DFT results

Crystal  Case  Functional  Remark  Isotropic ⁷⁵As hyperfine coupling a [MHz]  Axial ⁷⁵As hyperfine coupling b (A∥ = a + 2b) [MHz]
cubic GaAs  (Ga(As)–Si(As)) defect complex, charge +1, spin 1, about Cs symmetry, nucleus: As with 4 Ga at 2.43 to 2.47 Å, 4.11 Å from the atom with the most spin, mean of 2 alike  r2SCAN on HSE06 geometries  the ground state is unsure; the isotropic part lacks core polarization; in a test radical the isotropic part was over 25% off the all-electron value  14.3  9.58